{"formula": "TaV5C4", "sg": "P4/m", "xc": "AM05", "remark": "doubtful: it includes the strain energy of another functional's geometry", "formation energy from the elements [eV per atom]": -0.3}
{"formula": "BaLa2ZnS5", "sg": "I4/mcm", "xc": "PBEsol", "formation energy from the elements [eV per atom]": -1.9}
{"formula": "Ni4Co3", "sg": "#146", "xc": "PET-OMat-S (machine-learned potential)", "formation energy from the elements [eV per atom]": 0.0}
{"formula": "Ag3RhSr4", "sg": "#166", "xc": "optB86b-vdW", "remark": "doubtful: it includes the strain energy of another functional's geometry", "formation energy from the elements [eV per atom]": -0.3}
{"formula": "Ba2BiTaO6", "sg": "Pmm2", "xc": "PBEsol", "formation energy from the elements [eV per atom]": -2.5}
{"formula": "L10 PtV", "xc": "r2SCAN", "formation energy from the elements [eV per atom]": -0.6}
{"formula": "GaAuPdPt", "sg": "#99", "xc": "PBEsol", "formation energy from the elements [eV per atom]": -0.4}
{"formula": "NiFe2Nb3", "sg": "#139", "xc": "SevenNet-l3i5 (machine-learned potential)", "formation energy from the elements [eV per atom]": -0.1}
{"formula": "PbCuSiP3", "sg": "#8", "xc": "OFR2", "remark": "doubtful: it includes the strain energy of another functional's geometry", "formation energy from the elements [eV per atom]": 0.0}
{"formula": "CdSnGe2P3As", "sg": "P1", "xc": "r²SCAN+rVV10", "remark": "doubtful: it includes the strain energy of another functional's geometry", "formation energy from the elements [eV per atom]": 0.0}
{"formula": "PdSr2I", "sg": "#11", "xc": "PET-OMat-S (machine-learned potential)", "formation energy from the elements [eV per atom]": -1.0}
{"formula": "Sn6AgNi", "sg": "#147", "xc": "HSE06", "remark": "doubtful: it includes the strain energy of another functional's geometry", "formation energy from the elements [eV per atom]": 0.1}